First-principles data

Compound	Symmetry	Case	Method	Remark	Electronic density of states near the Fermi level (within about 0.4 eV) [states/eV per atom]
RuRhAl2	Fm-3m	Al_Rh (q = 0), 32-atom cell	DFT-HSE06	doubtful	0.169